Computed values

[HSE06] Rb2SiAsP (No. 46), same cell size and shape as K2SiAsP: calculated smallest direct gap = 2.475 eV, directionally averaged hole effective mass (harmonic mean) = 0.733 m_0